First-principles data

With r²SCAN, we obtain for the v_Mn (q = 0) defect in Co8Mn3Si5 (Pm-3m) (Mn-rich) a defect formation enthalpy ΔH_f of 2.35 eV.
Calculations on AsS3Ta3 (P63/m) with r²SCAN yield a calculated bandgap of 0.00 eV.
Calculations on a BNbPt7(100) slab (P4/mcc) with r2SCAN+rVV10 (remark: perhaps lowered by a distortion) yield an E_surf of 2.02 J m⁻².
Calculations on Ac3SbAsN (P21/c) with r2SCAN+rVV10 yield a B_0 of 52 GPa.
With r2SCAN+U+rVV10, we obtain for Fe3Si4O10(OH)2 (P1) an energy of exfoliation of 15.6 meV Å⁻².
Calculations on the (001) surface of Ni9Au2O13 (Cm) (slab: large) with r²SCAN yield an energy of adsorption of NH3 (r²SCAN meta-GGA) of -2.09 eV.
With r²SCAN, we obtain for Na3O4V (P-1) a volume of 13.2 Å³ per atom.
With GGA-PBEsol, we obtain for the (001) surface of YNi3P3 (I4/mmm) (no spin) a work function of 5.14 eV.
With RPBE, we obtain for an In3Ni(010) slab (Cm) (no spin) an E_surf of 0.55 J m⁻².
Calculations on BaGaS5SmSr (Ima2) with the study of doping limits (r2SCAN, against HSE06's band edges) yield a p-type Fermi-level pinning energy above the valence-band maximum of 0.43 eV, an n-type Fermi-level pinning position below the conduction band edge of 1.19 eV and a lower of the n-type and p-type doping limits of 0.43 eV.
Calculations on an AlCu2Pt4Zn(112) slab (P4/mmm) with r²SCAN (remark: on (112), O next to Al and Cu, H to Cu and Pt) yield an E_ads(dissociated H2O, adjacent fragments, r2SCAN) of -1.12 eV.
With GGA-PBEsol, we obtain for an Au3BaCs(010) slab (Cmcm) an E_surf of 0.06 J m⁻².
Calculations on V2O5·H2O (P1) with r2SCAN+D4 yield a B_0 of 48 GPa.
With r²SCAN, we obtain for an Ag31CuS16(001) slab (Amm2) (another cut) an E_surf of 0.28 J m⁻².
Calculations on a Ca5Mg4O24V6(110) slab (C2) with r²SCAN yield an E_surf of 0.83 J m⁻².
Calculations on Ge8IrPd21Te6 (Cm) with r²SCAN yield a formation energy of -0.43 eV per atom.